Relaxed structures from a DFT study of CCHCHCC adsorbed on Cu(111)

They can include metastable forms and reference structures, such as a clean host or a free molecule. Learned potentials proposed many of the starting structures, and made any amorphous part.

A slab (C5Cu64H2), relaxed in rev-vdW-DF2 with the first 32 atoms held:
71
Lattice="10.2041 0 0 -5.102 8.837 0 0 0 22.5" pbc="T T F"
Cu 1.276 0.736 6
Cu 3.826 0.736 6
Cu 6.378 0.736 6
Cu 8.929 0.736 6
Cu 0 2.946 6
Cu 2.551 2.946 6
Cu 5.102 2.946 6
Cu 7.653 2.946 6
Cu -1.276 5.155 6
Cu 1.275 5.155 6
Cu 3.826 5.155 6
Cu 6.378 5.155 6
Cu -2.551 7.364 6
Cu 0 7.364 6
Cu 2.551 7.364 6
Cu 5.102 7.364 6
Cu 0 0 8.083
Cu 2.551 0 8.083
Cu 5.102 0 8.083
Cu 7.653 0 8.083
Cu -1.276 2.209 8.083
Cu 1.275 2.209 8.083
Cu 3.826 2.209 8.083
Cu 6.378 2.209 8.083
Cu -2.551 4.418 8.083
Cu 0 4.418 8.083
Cu 2.551 4.418 8.083
Cu 5.102 4.418 8.083
Cu -3.827 6.628 8.083
Cu -1.276 6.628 8.083
Cu 1.276 6.628 8.083
Cu 3.826 6.628 8.083
Cu 2.515 1.493 10.143
Cu 5.081 1.493 10.141
Cu 7.651 1.478 10.14
Cu -1.281 3.682 10.14
Cu 6.372 3.685 10.134
Cu -2.579 5.901 10.141
Cu -3.861 8.122 10.144
Cu -1.311 8.121 10.14
Cu 0.018 1.463 10.185
Cu 1.247 3.731 10.185
Cu 3.804 3.694 10.154
Cu -0.02 5.922 10.166
Cu 2.521 5.909 10.164
Cu 5.08 5.905 10.153
Cu 1.239 8.103 10.166
Cu 3.77 8.101 10.184
Cu 8.941 0.749 12.221
Cu 6.393 0.797 12.171
Cu 3.852 0.915 12.221
Cu -0.005 2.93 12.221
Cu 7.648 2.948 12.214
Cu 2.516 3.011 12.201
Cu 5.106 3.001 12.199
Cu -1.321 5.11 12.171
Cu 6.332 5.125 12.198
Cu 3.814 5.163 12.205
Cu -2.693 7.254 12.221
Cu 5.028 7.362 12.2
Cu -0.21 7.485 12.243
Cu 1.23 5.174 12.34
Cu 2.512 7.396 12.338
Cu 1.338 0.702 12.438
C -2.198 8.634 13.442
C 1.135 6.714 13.604
C 0.235 7.229 14.361
C -1.843 8.424 14.788
C -0.693 7.76 15.236
H -2.524 8.812 15.558
H -0.522 7.657 16.311
